interstitial H near the SiO2/Si0.75Ge0.25(001) interface, with the Si0.75Ge0.25 strained to Si, 3.9 Å into the Si0.75Ge0.25 from interface 2, 2 Si neighbours at charge +1, 1 Si at charge -1 | HISS (remark: one site in one model; the same calculation in HSE06 missed its lab check) | (+1/-1) charge transition level above the VBM of Si0.75Ge0.25: 0.74 eV
Si vacancy near the interface of HfO2/SiO2 on Si0.75Ge0.25(001) strained to Si, 7.3 Å into the Si0.75Ge0.25 from interface 1, the upper (001) face of Si0.75Ge0.25 against SiO2, at a site bonded to 2 Ge + 2 Si | HSE06 (remark: one site in one model; one charge is only metastable; a nearby site is lower; a lower state of another sort isn't counted; not converged with the cell's size; this method missed its lab check) | (+2/+1) charge transition level above the VBM of Si0.75Ge0.25: -0.33 eV | E_CBM(Si0.75Ge0.25) − ε(+2/+1): 1.24 eV | (+2/+1) charge transition level above the VBM of amorphous SiO2: 3.91 eV | separation between the amorphous SiO2 conduction-band edge and the +2/+1 trap level, EC − Et: 3.56 eV | (+2/+1) charge transition level above the VBM of amorphous HfO2: 3.15 eV | separation between the amorphous HfO2 conduction-band edge and the +2/+1 trap level, EC − Et: 2.40 eV
interstitial H near the interface of Si0.75Ge0.25 strained to Si(001), depth 6.8 Å in Si (interface 1), bonded to 2 Si in charge state +1 and to 1 Si in charge state -1 | HSE06 (remark: one site in one model; a metastable level; this method missed its lab check) | (+1/0) charge transition level above the VBM of Si0.75Ge0.25: 0.66 eV | E_CBM(Si0.75Ge0.25) − ε(+1/0): 0.25 eV | ε(+1/0) − E_VBM, Si: 0.92 eV | Ec − E(+1/0), Si: 0.21 eV | (0/-1) charge transition level above the VBM of Si0.75Ge0.25: 0.37 eV | E_CBM(Si0.75Ge0.25) − ε(0/-1): 0.54 eV